Computed values

crystal	case	theory	minimum iron–oxygen separation r_min [Å]	Fe–O stretching force constant for the nearest O atom [eV/Å²]	distance between Fe and its 2nd closest neighboring O atom [Å]	bond-stretching force constant between iron and its 2nd closest oxygen atom [eV/Å²]	3rd shortest Fe–O interatomic distance [Å]	k_stretch(Fe–O) for the 3rd nearest O [eV/Å²]
m-ZrO₂	iron-on-zirconium substitution (Fe_{Zr}), q = -1, 5 unpaired spins	HSE06 hybrid DFT	1.95	4.2	1.97	3.6	2.05	2.1